First-principles data

formula, method, remark, calculated electronic band gap of the insulating layer [eV]
amorphous Ge0.9In0.1O1.95/InGaP2 heterojunction, dielectric-dependent PBE0, a learned potential made the glass; this method failed its lab check, 6.271
amorphous B0.6Al0.4O1.5 on SiGe, dielectric-dependent PBE0, a learned potential made the glass; this method failed its lab check, 8.820
amorphous Si0.9Ga0.1O1.42N0.35/4H-SiC heterojunction, dielectric-dependent PBE0, a learned potential made the glass, 7.388
amorphous LaO0.91N0.39/GaAs heterojunction, dielectric-dependent PBE0, a learned potential made the glass; this method failed its lab check, 2.798
amorphous Ga0.5Si0.5O1.07N0.46/1L-MoS2 heterojunction, dielectric-dependent PBE0, a learned potential made the glass; this method failed its lab check, 5.294
amorphous Si0.8Tm0.2O1.9/In2AsP heterojunction, dielectric-dependent PBE0, a learned potential made the glass; this method failed its lab check; 4f levels left out, 8.407
amorphous ZrO2 on InAs, dielectric-dependent PBE0, a learned potential made the glass; this method failed its lab check, 5.448
amorphous Be0.5Hf0.5O1.29N0.14/4H-SiC heterojunction, dielectric-dependent PBE0, a learned potential made the glass, 5.746